First-principles data

With r2SCAN+rVV10, we obtain for the (010) surface of Cs3AlBi2 (space group Pbca) (remark: perhaps lowered by a distortion) a surface energy of 0.28 J/m2. Calculations on the (110) face of Sn₃GaInMg₃Sb₈ (space group P4̄) with r²SCAN yield a surface energy of 0.49 J/m2. Calculations on the (0001) face of C40 tantalum disilicide (space group P6₄22) with r²SCAN yield a surface energy of 2.51 J/m2. With r2SCAN+rVV10, we obtain for the (001) face of Mo₃BiTe₃ (space group Imma) a surface energy of 0.20 J/m2. With r2SCAN+rVV10, we obtain for the (022̄1) face of In₇Cu₃TlTe₁₂I (space group R3) (remark: may be polar) a surface energy of 0.47 J/m2. With r²SCAN, we obtain for the (101̄2) face of TaDyN₂ (space group P6₃/mmc) a surface energy of 1.92 J/m2. With r²SCAN, we obtain for the (120) face of Ga₂In₂Tl₂Te₉ (space group P4̄) (remark: perhaps lowered by a distortion) a surface energy of 0.19 J/m2. With r²SCAN, we obtain for the (411) face of fischesserite AuAg₃Se₂ (remark: perhaps lowered by a distortion) a surface energy of 0.46 J/m2. Calculations on the (101̄2) face of Mo₃Ca₂O₈ (space group P6₃mc) with r²SCAN (remark: may be polar) yield a surface energy of 1.25 J/m2. Calculations on the (001) face of Zn₄Si₁₀O₂₃F₂ (space group P2₁2₁2) with r²SCAN (remark: perhaps lowered by a distortion) yield a surface energy of 1.11 J/m2. With r²SCAN, we obtain for the (101̄1) face of Si₁₁As₄ (space group P3̄m1) a surface energy of 1.21 J/m2. Calculations on the (10-13) surface of DyTaB4 (space group P6/mmm) with r²SCAN yield a surface energy of 2.76 J/m2. With r²SCAN, we obtain for the (211) face of W₂HfN₄ (space group Pnnm) a surface energy of 2.38 J/m2. Calculations on the (010) face of Ga₃OBr₅ (space group P1̄) with r2SCAN+rVV10 yield a surface energy of 0.14 J/m2. Calculations on the (111) face of half-Heusler PtScSb with r²SCAN (remark: may be polar) yield a surface energy of 1.54 J/m2. With r2SCAN+rVV10, we obtain for the (101) surface of AgSi2As3 (space group Cc) a surface energy of 0.64 J/m2.